Calculated properties

Formula  Case  Theory  sum of Ga atomic spin populations [electrons]  sum of Ge atomic spin populations [electrons]  sum of N atomic spin populations [electrons]  sum of O atomic spin populations [electrons]
beta-gallium(III) oxide  Ge<sub>Ga</sub>–N<sub>O</sub> center, charge state +1, S = 1/2, at the Ga site coordinated by 4 O (mean bond length 1.84 Å) and the O site coordinated by 3 Ga (mean bond length 1.87 Å), approximately C1 symmetry  hybrid DFT (HSE06)  -0.01  0.00  0.87  0.15